compound; case; theory; mean length of its Hf-O bonds to the surface (before the kick) [Å]; Hf-Cl bond length within the group (before the kick) [Å]; total Bader charge of the group (before the kick) [e]; Bader charge of the kicked Hf (before the kick) [e]; mean Bader charge of the O bonded to it (before the kick) [e]
hydroxylated monoclinic HfO2(001), with 7.6 bridging OH per nm², then modified (OH replaced by Cl: 1.9 per nm²); recoil ejection of HfCl from the surface, kick along the outward normal to the group HfCl as a whole, which has 5 Hf-O bonds to the surface and whose Hf lies 2.25 Å below the highest atom, 1.06 nm² cell at 0 K; r²SCAN; 2.09; 2.51; 1.88; 2.58; -1.30